Calculated properties

| formula | symmetry | case | functional | remark | result | experiment |
|---|---|---|---|---|---|---|
| tetragonal SrTiO3 | I4/mcm | Co on Ti's site, charge -1, spin 2, about C1 symmetry, nucleus: Ti with 6 O at 1.84 to 2.04 Å, 3.87 Å from the atom with the most spin, mean of 3 alike | r2SCAN on HSE06 geometries | not checked against measurements; the ground state is unsure; some of the distortion may be the host's own | quadrupole coupling eQVzz/h of ⁴⁷Ti -10.4 MHz | - |
| aluminum nitride (AlN) | - | defect pair of a gallium atom occupying an aluminum lattice site and a titanium atom occupying an aluminum lattice site (Ga_Al–Ti_Al), charge 0, spin 1/2, about C1 symmetry, nucleus: Ti with 4 N at 1.96 to 2.05 Å, part of the defect and with the most spin | HSE06 hybrid DFT | transition-metal guests' couplings missed their lab check; the orbital term is left out, and may be large | axial ⁴⁷Ti hyperfine coupling b (A∥ = a + 2b) 14.8 MHz | - |
| beta-Ga2O3 | C2/m | Hf on Ga's site next to Li on Ga's site, charge +1, spin 1, on the Ga site with 4 O at a mean 1.84 Å and the Ga site with 6 O at a mean 2.00 Å, about C1 symmetry, nucleus: Ga with 4 O at 1.82 to 1.89 Å, 3.55 Å from the atom with the most spin | HSE06 hybrid DFT | the isotropic part lacks core polarization | isotropic ⁶⁹Ga hyperfine coupling a -40.5 MHz; axial ⁶⁹Ga hyperfine coupling b (A∥ = a + 2b) 0.68 MHz | - |
| hexagonal molybdenum phosphide (MoP) | P-6m2, No. 187 | vacancy-mediated migration of manganese, on the Mo sublattice, in a pair with one Mo vacancy | RPBE on r2SCAN geometries | - | magnetic moment of Mn (at the transition state) 2.11 μB | - |
| ClF3 adsorption on fluorinated bixbyite Y2O3(111), bridging F coverage 3.1 nm⁻² | - | coverage 0.52 per nm², reacted: split into F2Cl (on Y) and F (on Y), 1 Cl-F bond opened | ωB97M-V//r2SCAN+rVV10 | not checked against measurements; other products may be lower | reactive adsorption energy from the gas (negative if exothermic) -4.56 eV | - |
| single F atom on free-standing 1L h-BN with a 21.8° 5–7 tilt grain boundary and N–N bonds | - | after relaxation the defect differs on its two sides, one called upper | transition-state theory on rev-vdW-DF2 on r2SCAN+rVV10 geometries | not checked against measurements; bonds of the sheet break open; the atom probably desorbs more easily than it passes; rough, by a factor of ten or more; no tunnelling | log10 of the rate of crossing the barrier through the sheet in s⁻¹ (from where it lands from above, 25 °C) -56.7; log10 of the rate of crossing the barrier through the sheet in s⁻¹ (from where it lands from above, 400 °C) -18.1 | - |
| GeO2/Ge(001) stack | - | Ge atom (bonded to 2 O at 1.76 to 1.98 Å and 2 Ge at 2.42 to 2.45 Å; 2.4 Å from the defect's centre; 1.0 Å into the Ge from the interface) at interstitial H (charge +1; 1.0 Å into the amorphous GeO2 from the interface) in a stack | PBEsol ΔSCF on HSE06 geometries | atoms' shifts narrowly missed their lab check; one small model of the interface | core-level Ge 2p binding-energy shift (relative to the mean line inside the Ge without the defect) 1.30 eV; initial-state part of the Ge 2p shift (relative to the mean line inside the Ge without the defect) 0.80 eV; final-state (screening) part of the Ge 2p shift (relative to the mean line inside the Ge without the defect) 0.50 eV | - |
| trigonal divanadium nitride (V2N) | P-31m, No. 162 | oxygen at an interstitial site (O_i), p(O2) = 1 bar, compound formation neglected | RPBE on rescaled r2SCAN geometries | not checked against measurements; beyond the dilute limit, so only a formal value | log10 of the solubility in O atoms per host atom (100 °C) 16.8; log10 of the solubility in O atoms per host atom (400 °C) 7.2; log10 of the solubility in O atoms per host atom (800 °C) 2.8 | - |
| amorphous In-Zn-O with In:Zn = 2:1 | - | O atom (bonded to 3 In and 1 Zn; 3.60 Å from the defect) at interstitial H (charge +1; as a hydroxyl; nearest metals Zn at 2.5 Å, In at 2.6 Å, In at 2.7 Å, In at 3.1 Å and Zn at 3.1 Å) | r2SCAN meta-GGA | not checked against measurements; a learned potential made the glass; includes a lasting rearrangement of the glass; without the cell's charged background, about 0.2 eV higher per unit of positive charge; with the core hole its sign may differ | initial-state O 1s binding-energy shift (relative to its element's mean in the defect-free film) -0.16 eV; initial-state O 1s binding-energy shift (relative to the same atom without the defect) 0.09 eV | - |
| reaction Ru(Me-amd)2(CO)2* → Ru(Me-amd)(CO)2* + Me-amd* on Ru(0001) precovered with 10.1 H per nm² | - | 1.59 nm² cell, Me-amd: N,N'-dimethylacetamidinate | RPBE//rev-vdW-DF2 | the search may have missed a lower arrangement of the layer; the clean surface was searched harder than the layer; it binds differently on the clean surface | energy of the transition state less that on the clean surface, both relative to the gas 1.41 eV | - |
| breaking of the Si-N bond by HF2⁻(aq) in SiN_x modeled as the cluster Si(OH)3-NHSiH3 | - | with 4 extra explicit water molecules and 1 M etchant, via an associative route | r2SCAN-D4/SMD//B3LYP-D4 | this method missed its lab check | Gibbs energy of the reactant complex relative to the separated reactants (25 °C) 6.0 kJ/mol; Gibbs energy of the first transition state relative to the separated reactants (Si-F forms and H transfer, 25 °C) 36.9 kJ/mol; Gibbs energy of the first intermediate relative to the separated reactants (adduct, 25 °C) 22.0 kJ/mol; Gibbs energy of the second transition state relative to the separated reactants (H transfer, 25 °C) 33.5 kJ/mol; Gibbs energy of the second intermediate relative to the separated reactants (adduct, 25 °C) -3.7 kJ/mol; Gibbs energy of the third transition state relative to the separated reactants (Si-N breaks, 25 °C) -3.4 kJ/mol | - |
| gaseous CHF2CF2 | - | name: 1,1,2,2-tetrafluoroethyl radical | G0W0@ωB97X-D3(BJ)//ωB97X-D3(BJ) | not checked against measurements | binding energy of occupied level 7 (counted from the highest, with levels of like energy grouped) 17.5 eV; binding energy of occupied level 8 (counted from the highest, with levels of like energy grouped) 18.2 eV; binding energy of occupied level 9 (counted from the highest, with levels of like energy grouped) 18.9 eV; binding energy of occupied level 10 (counted from the highest, with levels of like energy grouped) 19.5 eV; binding energy of occupied level 11 (counted from the highest, with levels of like energy grouped) 20.2 eV; binding energy of occupied level 12 (counted from the highest, with levels of like energy grouped) 20.6 eV | - |
| an O vacancy with added 2 H near the interface of orthorhombic Hf0.5Zr0.5O2(100) on amorphous SiO2 | - | 5.9 Å into the orthorhombic Hf0.5Zr0.5O2 from interface 1 | HSE06 hybrid DFT | one site in one model; this method missed its lab check | isotropic Zr-91 hyperfine coupling of the atom with the most spin (charge state -3) 35.6 MHz | - |
| Ir(111)-(2×2)-O (θ = 1/4, fcc sites) | - | Cl atom (bonded to In, and to Ir of the surface; one of 2 alike) of intact adsorbed InCl3, adsorbate coverage of 0.98 per nm² | r2SCAN on r2SCAN+rVV10 geometries | partly dissociated, with a bond stretched by over 18% | Bader charge of Cl (ground state) -0.45 e; Bader charge of Cl (with the core hole, counting its charge) 0.03 e; adsorbate's gain of Bader electrons with the core hole (which overstates the charge transfer) 0.63 | - |
| galena (PbS) | Fm-3m | interstitial Cu | HSE06 + a hydrogenic model with r2SCAN's band mass | a lower state may be missing; spin-orbit coupling matters here, and is left out; less sure for a partly filled d or f shell; this method missed its lab check | transition level above valence band (+1/0) 0.80 eV; transition level below conduction band (+1/0) 0.00 eV | PbS (Fm-3m): defect level below the conduction band = 0.02 eV (for Cu, donor, interstitial, Hall effect) |
| RhSi | Pnma | Ti migration by the interstitial mechanism, axes b < a < c | r2SCAN meta-GGA | - | Bader charge of Ti (in the lowest state) 1.49 e; magnetic moment of Ti (in the lowest state) 0 μB; relaxation volume (in the lowest state) 19.8 Å³; shortest Ti-Rh distance (in the lowest state) 2.27 Å; shortest Ti-Si distance (in the lowest state) 2.52 Å | - |
| hafnon (hafnium orthosilicate) | - | defect pair of a nitrogen atom occupying an oxygen lattice site and a phosphorus atom occupying a silicon lattice site (N_O–P_Si), charge +1, spin 1/2, about Cs symmetry, nucleus: Si with 4 O at 1.62 to 1.63 Å, 4.05 Å from the atom with the most spin | PBEsol on HSE06 geometries | - | net spin on the atom (in its Voronoi cell) 0.000 electrons | - |
| SiO2 on Si0.75Ge0.25(110) pseudomorphic to Si | - | Si dangling bond (backed by three Si, a centre of the Pb family) with added Cl near the interface, 0.8 angstroms inside the Si0.75Ge0.25 from interface 2 | HISS | one site in one model; shallow levels aren't counted; a lower structure may be missing | stable charge across the gap of Si0.75Ge0.25 0.00 e | - |
| GaAs(110) surface carrying 5.9 adsorbed hydrogen atoms per nm², with no adsorbates beforehand | - | removal of one surface atom as GaH(g), surface unit cell of 1.35 nm² | HSE06//r2SCAN+rVV10 | not checked against measurements; an upper bound | removal energy (at the easiest site found, with any ligands taken from the surface) 3.45 eV | - |
| clean anatase TiO2(101) surface | - | ordered monolayer of the carboxylic acid C12H24O3 (R-COOH → RCOO* + H*, R = 11-hydroxyundecyl, H* on a surface anion), grafting density 3.45 molecules/nm², 2 per simulation cell | rev-vdW-DF2 | this kind of calculation missed its lab check; such changes were mostly too negative | change in work function on coating (the step in the vacuum level, with no band bending) -2.17 eV | - |
| wurtzite GaN | P63mc | Sn on Ga's site next to a vacancy of N, charge +1, spin 1/2, about C1 symmetry, nucleus: Ga with 4 N at 1.94 to 1.96 Å, 5.18 Å from the atom with the most spin | PBEsol on HSE06 geometries | the isotropic part lacks core polarization | isotropic ⁶⁹Ga hyperfine coupling a 57.9 MHz; axial ⁶⁹Ga hyperfine coupling b (A∥ = a + 2b) 3.44 MHz | - |
| reaction Co(Me-amd)2* → Co(Me-amd)* + Me-amd* on Si-terminated CoSi2(111) precovered with 16.1 Si per nm² | - | 1.49 nm² cell, Me-amd: N,N'-dimethylacetamidinate | rev-vdW-DF2 | the saddle has no imaginary mode on a rigid slab | Co-N distance in the transition state (breaking bond) 2.87 Å; net Bader charge on the adsorbate in the transition state -1.79 e; zero-point correction to the forward barrier -0.02 eV | - |
| a-InGaZnO4 (cooling rate 3 K/ps) | - | O atom (neighbours Ga at 1.81 Å (which has 5 O), Ga at 1.83 Å (3 O), In at 2.17 Å (5 O); 3.46 Å from the defect) at an O vacancy holding one H (charge -1; as H on metal; the missing O was bonded to 3 Ga; nearest metals Ga at 1.7 Å, Ga at 2.0 Å, Ga at 2.2 Å, Ga at 3.0 Å and Zn at 3.3 Å) | r2SCAN ΔSCF | not checked against measurements; a learned potential made the glass; metals trap two of the electrons, and in HSE06 such forms are almost never as stable as charge +1; without the cell's charged background, about 0.2 eV higher per unit of positive charge | core-level O 1s binding-energy shift (relative to its element's mean in the defect-free film) -0.16 eV | - |
| a rearranged form of fluorinated wurtzite ZnO(10-10), with F, after adsorbing 6.0 HF per nm² | - | 1.34 nm² cell | RPBE//r2SCAN+rVV10 | a rebuilt layer, which a real surface needn't reach | shift of the vacuum level from the unmodified surface (against the potential deep in the slab) -0.53 eV | - |